First-principles data

We ran optB88-vdW on rev-vdW-DF2 geometries on an ordered monolayer of the amine C12H27N (R-NH2 → RNH2*, R = dodecyl) on bare rutile TiO2(110) (3.49 molecules per nm², 2 per cell) (remark: not checked against measurements; sensitive to the slab's thickness) and found that its energy change per molecule on reaction of the gas with the uncoated surface (negative if energy is released) is -2.60 eV. We ran rev-vdW-DF2 on an ordered monolayer of C6H6O (R-OH → RO* + H*, R = phenyl, H* on a surface anion) on bare β-Ga2O3(010) (areal density 1.46 nm⁻², 1-molecule supercell) (remark: this kind of calculation missed its lab check; includes a rearrangement of the surface) and found that its z_max(molecules) − z_max(uncoated surface), excluding H atoms is 4.3 Å. When the reaction Al(N(CH3)2)2(Me-amd)* → Al(N(CH3)2)(Me-amd)* + N(CH3)2* on Al-terminated NiAl(100) (Me-amd: N,N'-dimethylacetamidinate) is calculated with RPBE//rev-vdW-DF2 (remark: the barrier may be far too high, as the path may not begin at the reactant's lowest pose; no saddle, as the path falls straight to the products), the activation energy along the proposed path, from the adsorbed reactant is 0.73 eV and the top of the proposed energy profile, with the gas-phase reactant as the zero of energy is -0.82 eV. When a defect pair of the N vacancy and Al-site Si in wurtzite AlN (charge -1, Cs symmetry, atom: the defect's Si, with 3 N as neighbours) is calculated with DFT-r2SCAN, the ω_E (stiffest axis, all other atoms clamped) is 427 cm⁻¹, the middle principal Einstein frequency of the atom with the rest of the lattice held fixed is 395 cm⁻¹ and the ν̃_E (softest axis, all other atoms fixed) is 382 cm⁻¹. We ran HSE06 on r2SCAN geometries on an extra Ca atom in amorphous Zn2SiO4 (charge 0, mean over cells' lowest sites) (remark: not checked against measurements; a learned potential made the glass; charge or spin leaves the guest in some cells; the glass settled further in some cells) and found that its solution energy relative to a free calcium atom is -4.29 eV. When a defect pair of the H interstitial and Hf-site Ti in ferroelectric orthorhombic HfO2 (charge 0, spin 1/2, about C1 symmetry, nucleus: O with 1 Ti at 2.08 Å and 3 Hf at 2.12 to 2.22 Å, 2.08 Å from the atom with the most spin) is calculated with DFT-HSE06 (remark: the electron may be partly the host's own), the ¹⁷O A-tensor eigenvalue of smallest magnitude is -1.75 MHz, the ¹⁷O A-tensor eigenvalue of intermediate magnitude is 5.04 MHz, the largest-magnitude principal value of the ¹⁷O hyperfine tensor is 5.22 MHz and the core-polarization contribution to the ¹⁷O isotropic hyperfine coupling constant is 0.45 MHz. We ran HSE06-D3(BJ)//r2SCAN+rVV10 with a ωB97M-V cluster correction on the etch step (*Ge)(*GeH)2Ge(NH2) + HCl(g) → (*Ge)(*GeH)GeCl(NH2) + *GeH2 (HCl breaking the Ge-Ge chain bond) on Ge(110), with one H on each top Ge atom (1.36 nm² cell) (remark: not checked against measurements) and found that its reaction energy from separated reactants to product is 0.75 eV. We ran r2SCAN+rVV10 on the Fe_2 cluster on a 1T-PtSe2 monolayer (most stable isomer not lying flat on the surface) and found that its smallest Fe-Fe separation within the cluster is 2.23 Å, its closest contact with a surface Se atom is 2.37 Å, its overall charge state of the cluster from Bader charge analysis is 0.82 e, its net spin magnetisation of the cluster by Hirshfeld partitioning is 6.7 Bohr magnetons and its adhesion energy from a single-point free-cluster reference at the supported geometry (positive if bound) is 2.46 eV. We ran r2SCAN+rVV10 on SiH2(NHtBu)2 adsorbed on bare bixbyite In2O3(111) (coverage 0.56 per nm², intact) (remark: at best metastable, as a reacted form is lower in r2SCAN+rVV10) and found that its Q_Bader(adsorbate), net is 0.32 e and its VL shift upon adsorption is -0.52 eV. We ran r2SCAN+rVV10 on Sb-for-Se substitution in a freestanding 1T-phase SnSe2 monolayer (remark: depends on the cell's size; a lower bound, as the guest's own compounds aren't counted; not checked against measurements) and found that its ΔH_f(q = 0), Sn-rich, Sb referenced to its elemental solid is 1.16 eV and its ΔH_f(q = 0), Se-rich, Sb referenced to its elemental solid is 1.72 eV. We ran HSE06 on r2SCAN geometries on an O atom (bonded to 1 Ga and 3 Zn; 3.91 Å from the defect) at interstitial H (charge +1; as a hydroxyl; nearest metals Zn at 2.3 Å, Ga at 2.4 Å, Zn at 2.5 Å, Ga at 2.6 Å and Zn at 3.1 Å) in amorphous indium gallium zinc oxide with an atomic ratio of In:Ga:Zn = 1:1:4 (remark: such values missed their lab check; a learned potential made the glass; includes a lasting rearrangement of the glass) and found that its C_Q (e²qQ/h) of ¹⁷O is 2.90 MHz. We ran LAK on r2SCAN geometries on an O atom (bonded to 3 In and 1 Zn; 3.03 Å from the defect) at an O vacancy (charge 0; the missing O was bonded to 2 In and 2 Zn; nearest metals In at 1.7 Å, In at 2.0 Å, Zn at 2.1 Å, Zn at 2.5 Å and In at 3.6 Å) in amorphous ternary oxide containing indium and zinc in a mole ratio of 1 to 1 (remark: such values missed their lab check; a learned potential made the glass) and found that its C_Q (e²qQ/h) of ¹⁷O is 2.20 MHz. We ran ωB97M(2) with measured sublimation enthalpies on the reaction 1/2 [Cu(iPr-amd)]2(g) → Cu(s) + CH3CH(CH3)NC(CH3)NC(CH3)CH3(g) + 1/2 H2(g) (iPr-amd: N,N'-diisopropylacetamidinate) (remark: the same calculation in ωB97M-V missed its lab check) and found that its reaction enthalpy ΔH at T = 298 K is 0.86 eV. We ran PBEsol ΔSCF on r2SCAN+rVV10 geometries on an F atom (in CHF; bonded to C) of reacted CHF3 (split into CHF (on N) and 2 × F (on Si)) on clean β-Si3N4(0001) surface (at a coverage of 0.67/nm²) (remark: its lab check passed, but had no case like this; the surface is metastable, as it has a lower form; other products may be lower; less sure, as electrons probably drifted into a level that the hole pulls down) and found that its F 1s BE (vs. E_vac of the adsorbate-free surface, one-point calibration to experiment) is 693.76 eV. When gaseous MoCl5(NiPr2) (name: pentachloro(diisopropylamido)molybdenum) is calculated with ωB97X-D3(BJ), the Hirshfeld charge of the molybdenum atom is 0.65 e, the lowest Hirshfeld partial charge on any Cl atom is -0.20 e, the max. Hirshfeld charge on one Cl atom is -0.14 e and the q_Hirsh(NiPr₂) is 0.19 e. When HiPr-amd adsorbed on Al/Cu-terminated η2-CuAl(001) (axes b < c < a) (HiPr-amd: N,N'-diisopropylacetamidine) is calculated with r2SCAN+rVV10//rev-vdW-DF2 (remark: the same calculation in rev-vdW-DF2 missed its lab check on binding energies), the adsorption Gibbs free energy ΔG_ads(T, p) at T = 200 °C and p = 10 Pa, harmonic approximation is -0.44 eV, the adsorption Gibbs free energy ΔG_ads(T, p) at T = 300 °C and p = 10 Pa, harmonic approximation is -0.11 eV and the adsorption Gibbs free energy ΔG_ads(T, p) at T = 400 °C and p = 10 Pa, harmonic approximation is 0.22 eV. When an In atom (bonded to 6 O; 3.06 Å from the defect) at interstitial H (charge -1; as H on metal; nearest metals In at 1.8 Å, In at 2.1 Å, In at 2.8 Å, In at 3.1 Å and In at 3.2 Å) in amorphous In-Zn oxide (In:Zn = 5:1) is calculated with HSE06 on r2SCAN geometries (remark: such values missed their lab check, which had only other elements; a learned potential made the glass; usually not the lowest form at this charge), the ¹¹⁵In NQCC (C_Q) is 192 MHz. When an unbroken Al-O bond near the interface between amorphous Al2O3 and SnO(001) (0.4 Å into the amorphous Al2O3 from interface 1, total charge 0, reaction: Al-O + HF → Al-F + H-O) is calculated with HSE06+D3(BJ) (remark: one path at one site in one model; the bonds that change differ from those named; an end point may not be fully relaxed; may include a change elsewhere in the stack; not checked against measurements), the formation energy of the final state from the neutral site and gas-phase HF is -1.03 eV. We ran RPBE at r2SCAN's lattice on a defect pair of the H interstitial and Hf-site Ta in HfZrO4 (Pc, No. 7) (polar orthorhombic phase, Hf and Zr in alternate (001) planes, charge -1, C1 symmetry, local vibrational mode: the 3rd highest of 3) and found that its wave number within the harmonic approximation is 949 cm⁻¹. We ran transition-state theory on r2SCAN+rVV10 on the reaction Si(SiH3)4(g) → Si(SiH3)3* + SiH3* (dissociative adsorption) at neighbouring atoms of two dimers in one row (bare Si and bare Si) on otherwise H-covered Si(001)-2×1 (2.36 nm² cell) (remark: this method missed its lab check on barriers; a lower path may exist) and found that its common logarithm of the rate constant in s⁻¹ for the adsorbed reactant to cross the barrier at 400 °C is 8.8, its common logarithm of the rate constant in s⁻¹ for the adsorbed reactant to cross the barrier at 600 °C is 9.7, its common logarithm of the rate constant in s⁻¹ for the adsorbed reactant to cross the barrier at 800 °C is 10.2 and its common logarithm of the rate constant in s⁻¹ for the adsorbed reactant to cross the barrier at 1000 °C is 10.6. When an O atom (bonded to 2 Ga; 1.63 Å from the defect) at interstitial H (charge +1; as a hydroxyl; nearest metals Ga at 2.2 Å, Ga at 2.4 Å, Ga at 2.7 Å, Ga at 2.7 Å and Ga at 2.8 Å) in amorphous In-Ga oxide (In:Ga = 1:2) is calculated with DFT-r2SCAN (remark: such values missed their lab check; a learned potential made the glass; includes a lasting rearrangement of the glass), the C_Q (e²qQ/h) of ¹⁷O is -5.41 MHz and the quadrupole asymmetry parameter η is 0.50. When a Zn atom (bonded to 4 O; 3.98 Å from the defect) at an O vacancy holding one H (charge +1; as H on metal; the missing O was bonded to 1 Ga and 3 Zn; nearest metals Zn at 1.9 Å, Zn at 1.9 Å, Ga at 2.0 Å, Zn at 2.4 Å and Zn at 3.7 Å) in amorphous ternary oxide containing gallium and zinc in a mole ratio of 1 to 1 is calculated with DFT-r2SCAN (remark: such values missed their lab check; a learned potential made the glass), the ⁶⁷Zn quadrupolar coupling constant C_Q is 23.5 MHz and the quadrupole asymmetry parameter η is 0.29. We ran DFT-HSE06 on Sb-site Si in orthorhombic Sb2S3 (at the 4c position, 5 × S at ⟨d⟩ = 2.70 Å) and found that its r_min(Si–S), charge state q = +1 is 2.10 Å, its off-center displacement of Si (charge state +1) is 1.06 Å, its r_min(Si–S), charge state q = -1 is 2.27 Å and its off-center displacement of Si (charge state -1) is 0.17 Å. We ran DFT-r2SCAN on Ga-site Co at a c-type TSD in GaN (P6_3mc, No. 186) (Burgers vector b = [0001], ξ ∥ [0001], most stable core structure found, defect spacing of 10.4 Å along the dislocation line) and found that its Co nearest-neighbour distance at the dislocation core (q = 0) is 1.88 Å, its Loewdin partial charge of the cobalt atom at the dislocation core, for overall defect charge 0 is 0.98 e, its local magnetic moment of Co at the dislocation core, charge state 0 (Hirshfeld partitioning) is 1.79 Bohr magnetons, its distance from the dislocation core center to the most stable site, q = 0 is 1.7 Å and its Voronoi excess volume, before segregation, of its most favourable core site at charge 0 is 7.6 %.